Q: What does r2SCAN+rVV10 give for a substitutional Se impurity at the Br site in Br2FY [P63/mmc]?
A: The defect's Huang-Rhys factor is 39.9 and the room-temperature width of the acceptor's emission band is 0.56 eV.

Q: What does the study of a defect (r2SCAN, along one configuration coordinate) give for a substitutional Ge impurity at the As site in caesium metaarsenite [Pbcm]?
A: The defect's Huang-Rhys factor is 21.1.